{"compound": "La2ScCrS6", "space_group": "P21/c, #14", "system": "(10-1) slab, S-terminated, with S and S beneath", "method": "DFT-r2SCAN", "moment within spheres of topmost atoms (Cr) [μB]": 2.63}
{"compound": "alpha-ZnP2O6", "system": "Mg_{Zn} center, growth conditions most conducive to defect formation", "method": "r²SCAN with HSE06 band edges", "remark": "Its formation energy is below zero at every Fermi level, so either the crystal takes up this defect in bulk, or a competing phase that would limit it isn't listed", "formation energy with Fermi level in mid gap [eV]": -0.13}
{"compound": "ZnNi4O8", "space_group": "R-3m, #166", "system": "(01-12) slab, terminated by 2 O, with ZnNi2 beneath", "method": "DFT-r2SCAN", "work function [eV]": 5.97}
{"compound": "NbVO5", "space_group": "P4/nmm", "system": "(101) surface, ending in O over O and O", "method": "DFT-r2SCAN", "outer atoms move out from slab middle (O) [Å]": 0.27}
{"compound": "YB3O6", "space_group": "Ibam", "system": "Mg on Y's site", "method": "DFT-HSE06", "remark": "further charges may be stable", "transition level above valence band (0/-1) [eV]": 0.63, "transition level below conduction band (0/-1) [eV]": 6.30}
{"compound": "AlN", "system": "C_{N}-Ga_{Al} associate", "method": "DFT-HSE06", "remark": "C_N–Ga_Al(+5) may not be converged", "metastable transition level above valence band (+5/+4) [eV]": 0.51, "metastable transition level below conduction band (+5/+4) [eV]": 5.09}
{"compound": "La2O2(SO4)", "space_group": "C2/c, #15", "system": "V_{La} center, growth conditions most conducive to defect formation", "method": "r²SCAN with HSE06 band edges", "formation energy with Fermi level at valence band top (charge +2) [eV]": 2.24, "formation energy with Fermi level at valence band top (charge +1) [eV]": 3.58, "formation energy with Fermi level at valence band top (charge 0) [eV]": 4.95, "formation energy with Fermi level at valence band top (charge -2) [eV]": 8.83, "formation energy with Fermi level at valence band top (charge -3) [eV]": 10.68}
{"compound": "SrNi2Ge2", "space_group": "I4/mmm, #139", "system": "(103) slab, Ni-terminated, with Ge beneath", "method": "DFT-r2SCAN", "tensile surface stress averaged over directions [N/m]": -0.7}
{"compound": "Be0.967V0.033Se", "space_group": "F-43m, #216", "system": "randomly mixed alloy", "method": "DFT-r2SCAN", "mean nearest neighbour distances (Be–Se) [Å]": 2.24, "mean nearest neighbour distances (V–Se) [Å]": 2.47}
{"compound": "NiAsO2", "space_group": "P2/c, #13", "system": "(100) slab, terminated by half a plane of As, with O beneath", "method": "DFT-r2SCAN", "outer atoms move out from slab middle (As) [Å]": -0.32}
{"compound": "HfS2", "space_group": "R-3m, #166", "system": "Sc_{Hf} center, growth conditions most conducive to defect formation", "method": "r²SCAN+rVV10 with HSE06 band edges", "formation energy with Fermi level in mid gap [eV]": 0.47}
{"compound": "Ca4Ta2O9", "space_group": "P21/c, #14", "system": "(10-2) slab, CaO-terminated, with 2 O beneath, from the bulk band edges", "method": "DFT-r2SCAN", "ionization energy [eV]": 5.65}